DFT results

ZrCuTlS3 (space group Cmcm)
functional: r2SCAN meta-GGA
Vzz(Zr): 2.62 ×10²¹ V/m²
EFG asymmetry (Zr): 0.17
magnitude of e²qQ/h at the Zr site: 11.2 MHz
highest Zr NQR frequency: 3.33 MHz

Ag4Mg8La (space group I4/mmm)
functional: r2SCAN meta-GGA
Vzz(La): 4.73 ×10²¹ V/m²
EFG asymmetry (La): 0.00
magnitude of e²qQ/h at the La site: 23.5 MHz
highest La NQR frequency: 5.04 MHz
Vzz(Ag): -4.88 ×10²¹ V/m²
EFG asymmetry (Ag): 0.80